In experiments on Pd2Si (P-62m), the formation enthalpy is -240.2 kJ/mol. When Pd2Si (Fm-3m) is calculated with vdW-DF3-opt1, the formation enthalpy is -0.60 eV per atom. We ran vdW-DF2 on triclinic CuO7S2 (P-1, no. 2) (remark: doubtful: it includes the strain energy of another functional's geometry) and found that its formation enthalpy is -1.09 eV per atom. We ran HSE06 on tetragonal BaNiP2V (I-4m2, no. 119) (remark: doubtful: it includes the strain energy of another functional's geometry) and found that its formation enthalpy is -1.05 eV per atom. We ran PBEsol on Ta3Nb5N8 (P-6m2) (P-6m2 order with 6% unlike pairs) and found that its formation enthalpy is -1.37 eV per atom. When NiAg2In3 (P3m1) is calculated with MACE-MPA-0 (machine-learned potential), the formation enthalpy is 0.12 eV per atom. We ran r2SCAN+D3(BJ) on HfNbPt2S8 (P2/m) (remark: doubtful: it includes the strain energy of another functional's geometry) and found that its formation enthalpy is -0.91 eV per atom. We ran PBEsol on orthorhombic CoNi3Ru3 (Imm2, no. 44) and found that its formation enthalpy is 0.13 eV per atom. We ran r2SCAN on tetragonal LaO4ScSr (I4mm, no. 107) and found that its formation enthalpy is -3.55 eV per atom.